Simulation summary

| Formula | Symmetry | System | Functional | Remark | E_vac − E_F [eV] | experimental value |
|---|---|---|---|---|---|---|
| CoSi₂ | - | (110) surface, fluorite structure, unreconstructed, terrace ending in a whole Si-Co-Si layer, vicinal to (111), third lowest-energy edge termination in PBEsol at midway chemical potentials, whose least coordinated atom is Co with 4 neighbours, with 1 fewer Si atom per period than the crystal and its terraces would have | r2SCAN+rVV10 on rescaled PBEsol geometries | not checked against measurements | 4.5 | - |
| Cu(111) with one in four surface atoms substituted by In | - | - | RPBE | the added element's arrangement is assumed | 4.1 | - |
| Mo | Im-3m | (750) surface, unreconstructed, vicinal to (110) | RPBE on rescaled PBEsol geometries | not checked against measurements | 4.2 | Mo (Im-3m): work function 4.53 eV (one particular crystal face) |
| CuAl | C2/m | (201) surface, outer planes as cut: AlCu/Al/Cu2/Cu at depths of 0.0/0.1/0.7/0.8 Å, axes: 12.1 × 4.1 × 6.9 Å | rev-vdW-DF2 | not checked against measurements | 4.5 | - |
| MoSi2 | I4/mmm | (211) surface, outer planes as cut: Mo/Si/Si/Mo at depths of 0.0/0.5/0.9/1.4 Å, axes: 3.2 × 3.2 × 7.9 Å | r2SCAN+rVV10//rev-vdW-DF2 | not checked against measurements | 3.8 | MoSi2 (I4/mmm): work function 4.73 eV |
| orthorhombic Rh₂Si | Pnma | (101) surface, outer planes as cut: Si/Rh/Rh/Rh at depths of 0.0/0.2/0.5/0.7 Å, number 1 by rising energy of 2 such terminations, which differ deeper down, axes: 5.5 × 3.9 × 7.4 Å | r2SCAN+rVV10//rev-vdW-DF2 | not checked against measurements | 4.9 | - |
| TaSi2 | P6422 | (11-20) surface, outer planes as cut: Si2/Ta2Si2/TaSi2/Si2 at depths of 0.0/0.1/1.3/2.4 Å | RPBE//rev-vdW-DF2 | not checked against measurements | 4.1 | TaSi2 (P6222): work function 4.71 eV (298 K) |
| NiSi₂ | - | (335) surface, fluorite structure, unreconstructed, terrace ending in a whole Si-Ni-Si layer, vicinal to (111), second lowest-energy edge termination in PBEsol at midway chemical potentials, whose least coordinated atom is Si with 5 neighbours, with 1 more Si atom per period than the crystal and its terraces would have | r2SCAN+rVV10 on rescaled PBEsol geometries | not checked against measurements | 4.8 | - |